Computed values

According to r2SCAN, Pmc2₁ MgZnO2 with an Al-for-Mg substitution level of 3.12% (6.6×10²⁰ cm⁻³) (neutral dopants arranged periodically in an ordered alloy, fixed undoped r2SCAN cell, without spin-orbit interaction) (remark: not checked against measurements) has a Fermi level position above the CBM of 0.748 eV. At the r2SCAN level, hexagonal ZnO (P63mc) with Mo substituting for 6.25% of the Zn atoms (2.6×10²¹ cm⁻³) (neutral dopant superlattice, lattice fixed at the undoped r2SCAN value, C_s site, without SOC) (remark: not checked against measurements; another form is close in energy, and other methods may prefer it) shows a penetration of the Fermi level into the rigid conduction band of the undoped host filled with as many electrons of 1.769 eV and a rigid-band density of states at the Fermi level of the undoped host at the same electron concentration of 3.3e+21 per eV per cm³.